Simulation summary

Formula; Case; Theory; Remark; Result
clean bixbyite Y2O3(111) surface; "surface Y atom (bonded to 5 O, and to O of the adsorbate; 0.8 Å below the adsorbate-free surface's top heavy atom) beside reacted acetylacetone (enol) (split into C5H7O2 (on Y) and H (on O)), adsorbed at a surface density of 0.52 × 10¹⁴ per cm²"; r2SCAN on r2SCAN+rVV10 geometries; other products may be lower; "Bader atomic charge q(Y) in the electronic ground state 2.22 e; Bader charge of Y with the core hole (hole charge included) 2.54 e"
interstitial Y in amorphous W39Si23N38; seeded in the largest open-volume sites and relaxed, site-averaged; r2SCAN; a learned potential made the glass; "Bader effective charge of Y at its stable site, positive for electron loss 1.95 e; Bader volume of Y at rest 13.3 Å^3; local moment on the Y atom at its resting site 0 μ_B; distance from Y to its nearest neighbor at rest 2.25 Å"
aluminium nitride; yttrium–germanium defect pair (Y_Al–Ge_Al), charge +1, atom: Y with 5 N at 2.14 to 2.90 Å, part of the defect; r2SCAN; -; ground-state q_Bader(Y) 1.97 e